Formula; Symmetry; Case; Method; Remark; Result
Zn6SeSTe4; #143; -; PBE; -; m_h* (harmonic average over directions) 0.224 mₑ
TaNbO5; #11; -; PBEsol; -; m_h* (harmonic average over directions) 2.280 mₑ
NaLi6BiO6; R-3m; -; revPBE+D3(BJ); -; m_h* (harmonic average over directions) 1.749 mₑ
ordered Sn0.25Si0.75; #115; biaxially strained by -1% in the (110) plane; PBE; doubtful: the gap is so narrow that the bands may be inverted; m_h* (harmonic average over directions) 0.153 mₑ
Na2CuF4; #14; -; PBEsol; doubtful; m_h* (harmonic average over directions) 7.090 mₑ
TiSiC2; #8; in the HfSiC2 lattice; PBE; -; m_h* (harmonic average over directions) 1.636 mₑ
spinel sodium molybdate; -; +1% [001] uniaxial strain, lateral dimensions fixed; r2SCAN; -; "m_h* (harmonic average over directions) 8.147 mₑ; energy difference ΔE with respect to the unstrained lattice 0.449 meV/atom; tension-positive uniaxial stress 1.054 GPa"
Lu3AlO6; #6; -; PBEsol; doubtful; m_h* (harmonic average over directions) 1.415 mₑ
CdSnO2; #99; -; LDA+U; -; m_h* (harmonic average over directions) 0.708 mₑ
La2Hf2O7 (lanthanum hafnate); #36; -; PBEsol; -; m_h* (harmonic average over directions) 1.924 mₑ
ordered MoS0.25Se1.75; #8; under 1 GPa; GFN1-xTB (tight binding); -; m_h* (harmonic average over directions) 1.142 mₑ
Zn2SnGeN4; Pc; -0.5% biaxial strain in the (010) plane; PBE+D3; -; m_h* (harmonic average over directions) 0.315 mₑ
Sc2O2Te; #139; -; rSCAN; -; m_h* (harmonic average over directions) 0.378 mₑ
fluorite-type magnesium fluoride; -; -3% [110] uniaxial strain; vdW-DF-cx; doubtful; m_h* (harmonic average over directions) 2.056 mₑ
Nb2Mo2O11; #166; -; PBE+D3(BJ); doubtful; m_h* (harmonic average over directions) 2.362 mₑ
K2PbBr6; #128; -; PBE; -; m_h* (harmonic average over directions) 1.434 mₑ
As2S3 (arsenic trisulfide); #12; -; revPBE+D3(BJ); doubtful; m_h* (harmonic average over directions) 0.347 mₑ
Mg2AsCl; #156; -; PBE+D3(BJ); doubtful; m_h* (harmonic average over directions) 0.306 mₑ
GaMgInO4; #160; -; r2SCAN; doubtful; m_h* (harmonic average over directions) 2.859 mₑ
β-quartz silica; -; -; PBE; doubtful; m_h* (harmonic average over directions) 2.841 mₑ
HfSi3O8; #12; in the GeSi3O8 lattice; PBE; -; m_h* (harmonic average over directions) 1.429 mₑ
SrCdS2O8; #38; in the CaCdS2O8 lattice; PBEsol+D3(BJ); doubtful; m_h* (harmonic average over directions) 2.748 mₑ
ScInGa2O6; #146; -; PBEsol; doubtful; m_h* (harmonic average over directions) 1.843 mₑ
Y2ScGaO6; R3; -; PBEsol; doubtful; m_h* (harmonic average over directions) 2.012 mₑ